Calculated properties

Formula, Symmetry, Theory, Energy of mixing from Rb2TeSe2 and Rb2SSe2 in the Cmc21 structure [meV/atom]
Rb4TeSSe4, Cm, DFT-HSE06, 2.124